| Compound | Symmetry | Case | Method | Remark | Result |
|---|---|---|---|---|---|
| ordered Ge0.5Si0.5O2 | P2_1, monoclinic | - | HSE06@PBE | - | calculated band gap 6.18 eV |
| 1T-SnSe2 | - | In_Sn, 1 in 9 | LDA (VWN) | - | calculated gap between the highest occupied and lowest unoccupied levels 0.000 eV |
| cubic BiLi3 | Fm-3m, cubic | Pb_Li (next to 4 Bi and 4 Li), 1 in 24 | r²SCAN | doubtful | total spin magnetic moment of the cell 0.333 Bohr magnetons; maximum spin magnetic moment on a single atom 0.019 Bohr magnetons |
| wolframite InTaO4 | P2/c | (001) surface, 5.2 Å film | GGA-PBE | - | surface energy per unit area 1.10 J m⁻² |
| w-BN | P6_3mc, hexagonal | (11-20) surface, 6.4 Å film | PET-OMat-S (machine-learned potential) | - | surface energy per unit area 2.30 J m⁻² |
| CrB-type ScSi | - | (001) surface, 12.7 Å film | GGA-PBEsol | - | surface energy per unit area 1.62 J m⁻² |
| BaSr2Ti2SnO9 | P3m1 | - | GGA-PBEsol | - | V/N 12.8 Å^3/atom |
| NiCoGeSi | Pmc2_1, orthorhombic | (010) surface, 5.9 Å film | GGA-PBE | - | workfunction 4.27 eV |